At the r2SCAN level, the (100) face of Ir5Si4 [P21/m] shows a surface energy σ of 2.10 J m⁻². According to r2SCAN, the (110) face of chalcopyrite zinc germanium diarsenide has a surface energy σ of 0.71 J m⁻². According to r2SCAN, Pt4Cu2ZnAl [Cmmm] has a K0 of 212 GPa. At the r²SCAN+U level, Mg2VO5 [Pnnm] shows a theoretical smallest direct gap of 1.73 eV. At the r²SCAN+rVV10 level, Rb2Ge2SiO7 [P21] shows a K0 of 66 GPa. According to r2SCAN, the (110) surface of Sr2La2Mg2TaSbO12 [P21] (remark: may be polar) has a surface energy σ of 1.64 J m⁻². According to r²SCAN+rVV10, CaBeSi2S6 [P4/nbm] has an elongation of the crystal's equilibrium form of 2.9, a flatness of the equilibrium crystal shape of 1, an area fraction of the dominant facet family in the Wulff shape of 69 %, an area-weighted mean surface energy from the Wulff construction of 0.40 J m⁻², an energy of formation for a particle 5 nanometres in size of -1.098 eV per atom and a sphericity Ψ of the equilibrium particle shape of 0.78. At the r2SCAN level, NaIrO3 [R-3] shows an atomic volume of 12.5 Å³ per atom. According to r2SCAN, La2CdNiO6 [P21/c] has a ρ_calc of 7.12 g/cm3, a formation energy with respect to competing phases of 15 meV/atom and a cohesive energy of 5.47 eV per atom. At the r2SCAN level, Ba2Si5N8 [Pmn21] shows a net magnetic moment μ of 0.00 μB/atom. According to r2SCAN, CeLuSb2 [R-3m] has a formation energy of -1.31 eV per atom. At the r2SCAN level, W6Re8Os [P42/mnm] shows an atomic volume of 15.3 Å³ per atom. According to r2SCAN, the (311) face of CuNi2O4 [Fd-3m] has a surface energy σ of 1.25 J m⁻². According to r2SCAN, the (02-3) face of PdHf7O16 [P1] (remark: may be polar) has a surface energy σ of 1.53 J m⁻². At the RPBE level, the (101) face of Hf2Nb3Al2Si2 [Pnma] (remark: on (101), C next to Hf, H to Hf and Nb) shows a DFT-RPBE CH4 dissociation barrier starting from the gas-phase molecule of 0.66 eV and a DFT-RPBE transition state energy for dissociative chemisorption of CH4 of 0.66 eV. According to r2SCAN, LaAl4 [I4/mmm] has a formation energy of -0.38 eV per atom. In the lab, LaAl4 (β') shows a formation enthalpy of -176 kJ/mol. At the r2SCAN level, Ag2Pd2O7 [Fd-3m] shows a K0 of 177 GPa. At the r2SCAN level, Co2Ni2Pt [I4/mmm] shows a formation energy of -0.01 eV per atom. According to r2SCAN, Zr6Ge2Si [P-62m] has a formation energy with respect to competing phases of 20 meV/atom and a Fermi-level density of states of 0.48 per eV per atom. At the r2SCAN level, a neutral vacant Ca site (VCa) in CaRh3Te6 [P-31m] shows a total magnetic moment change ΔM upon vacancy formation of 0.00 μB. According to r²SCAN+rVV10, the (01-18) face of nitratine (nitrate of soda) has a surface energy σ of 0.37 J m⁻². At the r²SCAN+rVV10 level, BaYSbS [P4/nmm] shows a shear elastic modulus of 32 GPa and a tensile modulus of 80 GPa. At the HSE06 level, Mg3Si4O10(O2) [Cc] shows a theoretical smallest direct gap of 5.52 eV. According to r²SCAN+rVV10, BaCd4Al12Se9S12 [Cm] has a formation energy of -1.12 eV per atom.